We ran transition-state theory on ωB97M-V//r2SCAN+rVV10 on Si2Cl6 adsorbed on a full inhibitor layer of (dimethylamino)trimethylsilane (bound by SiMe3(NMe2) + H* → SiC3H9* + C2H7N; 0.7 per nm²) on methylated a-SiO2 (SiOCH model) with 2.8 Si-CH3 and 1.4 OH per nm² (1.45 nm² cell) (remark: not checked against measurements; one patch of a glass that a learned potential made; the slab may have a lower form; with estimated vibrations) and found that its log10 of the rate constant for non-dissociative desorption in s⁻¹ at 250 °C is 12.7.
We ran ωB97M-V//ωB97X-D3(BJ) on gaseous CH2=C=O (name: ketene) (remark: not checked against measurements; the ion is at best metastable) and found that its vertical detachment energy of the anion is 0.98 eV.
When the Mo_Ga defect in GaAs (charge -1, no free-carrier scattering, 1e20 defects/cm³, 300 K, relaxation-time approximation) is calculated with PBEsol (partly with r2SCAN force constants) + T-matrix and Boltzmann transport (remark: the same calculation in r2SCAN missed its lab check on dopants that give free carriers; the defect's scattering is probably a little low; the change in the bonds probably reaches beyond the atoms calculated; from a small supercell, whose images affect the defect strongly; sensitive to a small gap between the defect's levels), the vibrational frequency below which modes carry 50% of the phonon heat flux is 1.4 THz and the MFP at the 50% point of the phonon thermal conductivity accumulation function is 240 nm.
We ran r2SCAN with HSE06 band edges on interstitial B in MgO (Fm-3m) (remark: a lower state may be missing; a further charge may be stable) and found that its highest stable defect charge state is 3 e and its lower end of the stable charge-state range is -1 e.
We ran rev-vdW-DF2 on the decomposition of surface-bound C2H2 to surface-bound CHC and hydrogen adatom on Ru(10-15) (remark: not checked against measurements) and found that its ΔE_rxn (species adsorbed separately) is -0.53 eV.
We ran ωB97X-D3(BJ) on gaseous TaHF4 (name: tetrafluorohydridotantalum) and found that its largest fluorine–tantalum–hydrogen bond angle is 117 °.
We ran harmonic transition-state theory on rev-vdW-DF2 on the reaction Mo(NH)Br4* → Mo(NH)Br3* + Br* on Mo/N-terminated β-Mo2N(001) (remark: this method missed its lab check on barriers) and found that its log10 kf(200 °C) in s⁻¹ is 9.8, its log10 kf(300 °C) in s⁻¹ is 10.3 and its log10 kf(400 °C) in s⁻¹ is 10.7.
When the fcc Ir(111)–fcc Ir(111) contact with a bcc W(110) interlayer 7 monolayers thick (listed from the bottom up, matched at 15:14:15 surface cells, strained by up to 1.8%, each crystal's close-packed rows turned from the last one's by 11° then 11°, the two leads twinned) is calculated with DFT (r2SCAN) (remark: an idealized interface), the Q_Bader/A of the lower Ir is -5.2 e/nm², the net areal charge of the W from Bader (QTAIM) partitioning is 10.3 e/nm² and the upper iridium net Bader charge per unit area is -5.1 e/nm².
We ran BEEF-vdW on rescaled rev-vdW-DF2 geometries on Nb in place of one Si atom in the top plane of the Si-terminated CoSi2(111) surface (Nb relaxes off the site) (remark: the same calculation in rev-vdW-DF2 missed its lab check on pure metals; the thin clean slab is slightly more stable with its upper planes slid) and found that its substitution energy E_sub (Nb on the Si site, elemental solid reference states) is 0.58 eV and its impurity segregation energy, E(this site) − E(same site type 6.1 Å deep) is 0.08 eV.
We ran r2SCAN+rVV10//rev-vdW-DF2 on the reaction 2 IrSi(s) + Si2Cl6(g) → 1/2 Ir4Si5(s) + 3/2 SiCl4(g) (remark: not checked against measurements) and found that its reaction energy (electronic) is -0.44 eV, its Gibbs free energy change at 200 °C for gaseous reactants and products each at 1 bar is -0.66 eV, its Gibbs free energy change at 300 °C for gaseous reactants and products each at 1 bar is -0.70 eV and its Gibbs free energy change at 400 °C for gaseous reactants and products each at 1 bar is -0.73 eV.
When an N atom (bonded to 2 C and Si, and to Zr of the surface; one of 2 alike) of intact adsorbed SiMe2(NMe2)2 on clean (-111) face of ZrO2 in the monoclinic phase (coverage 0.75 per nm²) is calculated with PBEsol ΔSCF on r2SCAN+rVV10 geometries (remark: its lab check passed, but had no case like this), the N 1s BE (vs. E_vac of the adsorbate-free surface, one-point calibration to experiment) is 404.60 eV.
We ran DFT (r2SCAN) on Y on Hf's site in monoclinic HfO2 (P21/c) (charge -1) and found that its minimum principal value of the onsite force-constant tensor Φii of the yttrium atom is 18.2 eV/Å², its on-site force constant of Y along the intermediate principal axis is 20.9 eV/Å² and its on-site spring constant k_max of yttrium in the direction of greatest stiffness is 22.0 eV/Å².
When a ferroelectric orthorhombic (Pca2_1) ZrO2 (001) film sandwiched between short-circuited NiO2-terminated LaNiO3(001) electrodes (8 cation planes thick, cubic perovskite LaNiO3 strained to fit the film, abrupt single-domain model, polarization counted from cubic fluorite) is calculated with HSE06 band edges on the r2SCAN+rVV10 line-up (remark: this method missed its lab check; the electrode is strained by up to 5.7%; an electrode reconstructed; carriers spilled into the film in r2SCAN+rVV10, so barriers and fields reflect a pinned band edge, not the interface), the electron barrier height for polarization directed away from the interface is 4.85 eV, the EC − EF at the interface that the polarisation points towards is 4.45 eV, the hole barrier height for polarization directed away from the interface is 0.71 eV and the p-type Schottky barrier with polarisation pointing towards the interface is 1.10 eV.
We ran harmonic transition-state theory on r2SCAN+rVV10//rev-vdW-DF2 on MoO(OH)Cl2(ads) → MoO2Cl2(ads) + H(ads) on Si-terminated Mo5Si3(110) (remark: the same calculation in rev-vdW-DF2 missed its lab check on barriers; a bond is so stretched that an adsorbate may be little more than its pieces; a lower path, on which other bonds change too, may exist; the barrier may be far too high, as the path may not begin at the reactant's lowest pose) and found that its log10 kf(200 °C) in s⁻¹ is -1.9, its log10 kf(300 °C) in s⁻¹ is 0.7 and its log10 kf(400 °C) in s⁻¹ is 2.6.
We ran ωB97M-V//ωB97X-D3(BJ) on the gas-phase dissociative electron attachment e⁻ + SnCl(NH2)3 → SnCl(NH2)2 + NH2⁻ (remark: not checked against measurements) and found that its thermochemical threshold Eth(0 K) is 2.43 eV.
When the C_Si-Ti_Si associate in β-Si3N4 (P63/m) (charge +1, C1 symmetry) is calculated with PBEsol at r2SCAN's lattice, the ⟨d(C–N)⟩ over 3 N neighbors of the defect C is 1.379 Å.